First-principles data

With HSE06@PBE, we obtain for strontium bismuth oxide (SrBi2O6) (P-31m, trigonal) (-1.5% [0001] uniaxial strain) a theoretical VBM–CBM gap of 2.69 eV. In the lab, unstrained SrBi2O6 (P-31m) shows an optical gap of 2.0 eV (diffuse reflectance). Calculations on ZrFeBC (P4mm, tetragonal) with DFT (PBEsol) yield a DOS within ~0.2 eV of EF of 0.448 states/eV per atom, a spin polarization ratio near the Fermi energy of -56.21 % and a largest local spin magnetic moment μ_spin of 0.978 μB. Calculations on intermetallic TaCoAl10 (R-3, rhombohedral) (under biaxial strain of -2.4% in the (0001) plane) with EAM (force field) (remark: doubtful: it relaxed to a cell whose proportions differ from the given one's by over 8%) yield a strain energy per atom of 11.32 meV per atom and a mean in-plane stress (negative in compression) of -4.862 GPa. With PET-OMAD-S (machine-learned potential), we obtain for intermetallic Ti2CdPb (Imma, orthorhombic) a formation energy of -0.01 eV atom⁻¹. Calculations on indium gallium aluminum oxide (In2GaAlO6) (Cm, monoclinic) with DFT (r2SCAN) yield a formation energy of -2.15 eV atom⁻¹. Calculations on intermetallic MnFe2Pd4Pt5 (Pmm2, orthorhombic) with DFT (PBEsol) yield a calculated density of 15.21 g cm⁻³, an average nearest-neighbor distance ⟨dNN⟩ of 2.704 Å, a lattice constant a of 3.850 Å, a length of lattice vector b of 3.851 Å, a c lattice constant of 11.54 Å and an average distance from the Pt site to its 12 nearest neighbors of 2.721 Å. With DFT (r2SCAN), we obtain for intermetallic NbMo3 (Cmmm, orthorhombic) a first-shell Nb bond distance (max.) of 2.806 Å. Calculations on Cd2TeSe (Cm, monoclinic) with HSE06@PBE yield a theoretical VBM–CBM gap of 1.17 eV. With SevenNet-l3i5 (machine-learned potential), we obtain for Fe5Co3Ni2 (Cmmm) a cell volume per atom of 11.3 Å³/atom. With rev-vdW-DF2, we obtain for HfSSe (C2/m, monoclinic) (applied [010]–[100] shear of +1.2%) (remark: without LO-TO splitting) a maximum zone-center phonon frequency (no LO-TO splitting) of 305 cm-1. Calculations on intermetallic VPtNi (Imm2, orthorhombic) with PET-OMat-S (machine-learned potential) yield a cell volume per atom of 13.1 Å³/atom. With PET-OMAD-S (machine-learned potential), we obtain for In6P5Sb (Cm) (-0.5% uniaxial strain along [100]) a cell volume per atom of 26.7 Å³/atom. With DFT (r2SCAN), we obtain for AlB2N3 (Cmc2_1, orthorhombic) (under biaxial strain of -0.8% in the (010) plane) a cell volume per atom of 7.1 Å³/atom. Calculations on CdZn3Se3Te (Cm) (-2.4% uniaxial strain along [010]) with DFT (PBEsol) yield a first-shell Se bond distance (max.) of 2.599 Å and an average transverse strain of 0.729 %. Calculations on Sr2F3Cl (R3m, rhombohedral) with DFT (PBEsol) yield a bulk elastic modulus of 44 GPa. With rigid-ion Morse (force field), we obtain for calcium tin titanium oxide (Ca2SnTiO6) (P4/mmm, tetragonal) an elastic stiffness coefficient c44 of 96.83 GPa.